Simulation summary

compound, space group, theory, E_form [eV atom⁻¹]
vanadium nickel hydride V2NiH6, I4/mmm, PBEsol, -0.17